Computed values

[r2SCAN+U+rVV10] K2LiMnCl6 [P-3m1, no. 164]: Re εr at 633 nm wavelength = 1.9, imaginary part of the dielectric constant at a wavelength of 633 nm = 0.53
[DFT (r2SCAN)] V2FePt2 [C2/m]: Re εr at 633 nm wavelength = -0.10, imaginary part of the dielectric constant at a wavelength of 633 nm = 28
[DFT (r2SCAN)] Nb3VW4 [P4/mmm, no. 123]: Re εr at 633 nm wavelength = -3.5, imaginary part of the dielectric constant at a wavelength of 633 nm = 22
[DFT (r2SCAN)] Eu2Ge [Pnma, no. 62]: Re εr at 633 nm wavelength = 11, imaginary part of the dielectric constant at a wavelength of 633 nm = 15
[DFT (r2SCAN)] PdTi3S6 [P-31c, no. 163]: Re εr at 633 nm wavelength = 5.9, imaginary part of the dielectric constant at a wavelength of 633 nm = 12
[DFT (r2SCAN)] ZrPd4Al3 [R-3m, no. 166]: Re εr at 633 nm wavelength = -4.2, imaginary part of the dielectric constant at a wavelength of 633 nm = 9.6
[DFT (r2SCAN)] LaHf4N6 [Cmcm, no. 63]: Re εr at 633 nm wavelength = 4.7, imaginary part of the dielectric constant at a wavelength of 633 nm = 0.92
[DFT (r2SCAN)] TiPd6Al [P4/mmm, no. 123]: Re εr at 633 nm wavelength = 5.9, imaginary part of the dielectric constant at a wavelength of 633 nm = 46
[r2SCAN+rVV10] Ti3TaS8 [R-3m]: Re εr at 633 nm wavelength = 5.4, imaginary part of the dielectric constant at a wavelength of 633 nm = 17
[DFT (r2SCAN)] AgAuSe2 [P21/c, no. 14]: Re εr at 633 nm wavelength = 3.1, imaginary part of the dielectric constant at a wavelength of 633 nm = 12
[DFT (r2SCAN)] Ca5AuZn4 [P4/mmm]: Re εr at 633 nm wavelength = -4.1, imaginary part of the dielectric constant at a wavelength of 633 nm = 4.6
[r2SCAN+rVV10] 1T-TiSe2 [P-3m1]: Re εr at 633 nm wavelength = -2.5, imaginary part of the dielectric constant at a wavelength of 633 nm = 11
[DFT (r2SCAN)] Y5Te [P4/mmm]: Re εr at 633 nm wavelength = 0.66, imaginary part of the dielectric constant at a wavelength of 633 nm = 14
[DFT (r2SCAN)] TiGa3 [Pm-3m, no. 221]: Re εr at 633 nm wavelength = 4.0, imaginary part of the dielectric constant at a wavelength of 633 nm = 17
[r2SCAN+rVV10] VMoSe2S2 [P-6m2, no. 187]: Re εr at 633 nm wavelength = 19, imaginary part of the dielectric constant at a wavelength of 633 nm = 11
[DFT (r2SCAN)] BaCuP2 [P2/m, no. 10]: Re εr at 633 nm wavelength = 3.7, imaginary part of the dielectric constant at a wavelength of 633 nm = 6.2
[DFT (r2SCAN)] Cu2Al [I4/mmm]: Re εr at 633 nm wavelength = -8.6, imaginary part of the dielectric constant at a wavelength of 633 nm = 10
[DFT (r2SCAN)] Mg3ZnGa [C2/m, no. 12]: Re εr at 633 nm wavelength = -16, imaginary part of the dielectric constant at a wavelength of 633 nm = 35
[DFT (r2SCAN)] AgGaAl6 [P4/mmm, no. 123]: Re εr at 633 nm wavelength = -49, imaginary part of the dielectric constant at a wavelength of 633 nm = 19
[DFT (r2SCAN)] La2RhPd [P21/m, no. 11]: Re εr at 633 nm wavelength = 5.1, imaginary part of the dielectric constant at a wavelength of 633 nm = 23
[DFT (r2SCAN)] Sc4AgZn3 [P4/mmm]: Re εr at 633 nm wavelength = -0.90, imaginary part of the dielectric constant at a wavelength of 633 nm = 14
[DFT (r2SCAN)] Zr4ZnGa3 [Pmm2, no. 25]: Re εr at 633 nm wavelength = 0.24, imaginary part of the dielectric constant at a wavelength of 633 nm = 11
[DFT (r2SCAN)] BaPd2Ge [Pmmn]: Re εr at 633 nm wavelength = -2.0, imaginary part of the dielectric constant at a wavelength of 633 nm = 12
[DFT (r2SCAN)] ZrTaNi2 [Amm2]: Re εr at 633 nm wavelength = 3.5, imaginary part of the dielectric constant at a wavelength of 633 nm = 21